First-principles data

Formula, Space group, Method, Formation energy from the elements [eV/atom]
KFe2As2, I4/mmm, r2SCAN, -0.36